Computed values

Formula & Space group & Case & Method & Result \\
\hline
Hf3SnS5Se3 & P3m1 & - & r2SCAN+rVV10 & mean atomic volume 23.7 Å3/atom \\
AuRhSb2Ta12 & Pmm2 & biaxial ε∥ = +1.6%, (001) plane & r²SCAN & longest Ta bond length in the first coordination shell 3.271 Å; lattice strain Δd/d0 of the (001) planes -0.873 % \\